Formula  System  Theory  Remark  Result
bare W(110) surface  reaction C6H13F3NSi* → C3H4F3* + C3H9NSi* at a full inhibitor layer of (dimethylamino)dimethyl(3,3,3-trifluoropropyl)silane (bound by SiMe2(C2H4CF3)(NMe2) → SiC6H13NF3* + CH3*; 1.3 per nm²), 1.48 nm² cell  r2SCAN+rVV10  this method missed its lab check on layers' densities and losses; the products may lie far above their lowest places  ΔE_rxn (adsorbed products) 0.13 eV
a-HfO2 (6.7 OH/nm²)  reaction [C4H9S]* + HfCpCl3 → Cl* + [C4H9S]Hf(C5H5)Cl2 (HfCpCl3 = trichloro(cyclopentadienyl)hafnium) at a full inhibitor layer of butanethiol (bound by BuSH + OH* → C4H9S* + H2O; 3.3 per nm²), less one molecule per cell,, 1.19 nm² cell  optB88-vdW//r2SCAN+rVV10  not checked against measurements; one patch of a glass that a learned potential made  energy of the separated products relative to the separated reactants 0.73 eV